At the DFT (r2SCAN) level, Ag1 Cs2 Ta1 Te4 (space group Fddd, #70) shows a cell volume per atom of 42 Å³ per atom.

According to hybrid DFT (HSE06), Al4 Ir4 Nb1 Pt2 Sb2 Ta5 (space group Amm2, #38) has a calculated bandgap energy of 0.0 eV.